- In$_4$SbTe$_3$ (space group No. 139): r2SCAN meta-GGA energy of formation -0.3 eV/atom
- ZrTi$_2$Ge (space group No. 63): GGA-PBEsol volume 17 Å³/atom
- Dy2Ni2In (space group P4/mbm): r2SCAN+rVV10 bulk modulus 94 GPa
- Sc$_4$CoRu$_3$ (space group No. 139): r2SCAN meta-GGA net moment 0.0 μB/atom
- Ca$_2$P$_2$Se$_6$ (space group No. 14): r2SCAN meta-GGA calculated least direct gap 2.61 eV
- Mg$_2$Cd$_2$TeSe$_3$ (space group No. 5): HSE06 hybrid DFT calculated least direct gap 2.38 eV
- Sc$_2$Si$_2$O$_7$ (space group No. 11), temperature: 300, grain: 20, mass of: Sc, mass: 88.9: Boltzmann equation in r2SCAN, with Sc's mass set to 88.9 share of the lattice thermal conductivity that is tunnelling between modes at 300 K by the Boltzmann equation in r2SCAN, with one element's mass changed 13.12 %, share of the heat-carrying phonons' scattering that is by four-phonon collisions at 300 K by the Boltzmann equation in r2SCAN, with one element's mass changed 7.1 %, free path beyond which half of the heat is carried at 300 K by the Boltzmann equation in r2SCAN, with one element's mass changed 29.7 nm, lattice thermal conductivity along a at 300 K by the Boltzmann equation in r2SCAN, with one element's mass changed 4.26 W/(m K), lattice thermal conductivity along b at 300 K by the Boltzmann equation in r2SCAN, with one element's mass changed 4.08 W/(m K), lattice thermal conductivity along c at 300 K by the Boltzmann equation in r2SCAN, with one element's mass changed 3.83 W/(m K)
- wurtzite-stannite CZGS (space group Pmn21, No. 31): HSE06 hybrid DFT calculated band gap 1.8 eV; vs lab value: band gap 2.0 eV (orthorhombic)